{"compound": "CuNi2Co3", "space_group": "P4/mmm", "method": "DFT-PBEsol", "lowest zone-centre optic mode frequency (negative when imaginary) [cm-1]": 110.0}
{"compound": "chalcostibite CuSbS2", "space_group": "Pnma", "system": "+3.6% uniaxial strain along [100]", "method": "r2SCAN+D3(BJ)", "calculated band gap E_g [eV]": 0.87, "experiment": "CuSbS2 (Pnma): optical gap = 1.5 eV (surface oxidised to antimony oxide, optical measurements)"}
{"compound": "InGaAl4N3P3", "space_group": "Cm", "system": "+1.5% uniaxial strain along [100]", "method": "r2SCAN0+SOC", "calculated band gap E_g [eV]": 1.84}
{"compound": "Sr2TiRuO6", "space_group": "I4/m", "method": "DFT-PBEsol", "remark": "without LO-TO splitting", "maximum zone-center phonon frequency (no LO-TO splitting) [cm-1]": 801}
{"compound": "Ga3In2P4Sb", "space_group": "Imm2", "system": "on the lattice of Ga3In2As4Sb", "method": "MS2", "calculated band gap E_g [eV]": 0.00}
{"compound": "Sc2ZnPd", "space_group": "Fm-3m", "method": "DFT-PBEsol", "ρ(300 K) [μΩ·cm]": 24.9}
{"compound": "HfZr2SiO8", "space_group": "I-42m", "method": "CAM-B3LYP", "calculated minimum direct band gap [eV]": 9.508}
{"compound": "MoS3", "space_group": "Imma", "system": "-1% biaxial strain in the (001) plane", "method": "GFN1-xTB (tight binding)", "remark": "without LO-TO splitting", "maximum zone-center phonon frequency (no LO-TO splitting) [cm-1]": 424}
{"compound": "AuLiCu2", "space_group": "P4/mmm", "method": "DFT-r2SCAN", "volume per atom [Å3/atom]": 13.0}
{"compound": "tetragonal perovskite SrHfO3", "method": "mBEEF", "volume per atom [Å3/atom]": 13.6}
{"compound": "GaAl2N2P", "space_group": "Cm", "method": "DFT-HSE06", "calculated band gap E_g [eV]": 0.94}
{"compound": "Ti2Mo2C3", "space_group": "C2/m", "method": "SG4", "calculated band gap E_g [eV]": 0.00}
{"compound": "Lu3Se2SF3", "space_group": "R32", "method": "DFT-PBEsol", "volume per atom [Å3/atom]": 16.5}
{"compound": "Sr2ZnCd3Ga2Si2", "space_group": "C2", "method": "DFT-r2SCAN", "DOS near E_F (about ±0.2 eV) [states/eV per atom]": 0.229}
{"compound": "La2MnO2", "space_group": "I4/mmm", "method": "PET-OMat-S (machine-learned potential)", "remark": "not the ground state; doubtful: it relaxed to a cell whose proportions differ from the given one's by over 8%", "arithmetic mean of the Voigt and Reuss shear moduli [GPa]": 24.08, "VRH-averaged elastic modulus E [GPa]": 58.01, "elastic constant C11 [GPa]": 80.52, "elastic constant C12 [GPa]": 29.38, "elastic constant C13 [GPa]": 20.15, "elastic constant C33 [GPa]": 31.39}
{"compound": "BaFe2Se4", "space_group": "I4/m", "method": "DFT-r2SCAN", "remark": "not the ground state; without LO-TO splitting", "maximum zone-center phonon frequency (no LO-TO splitting) [cm-1]": 308}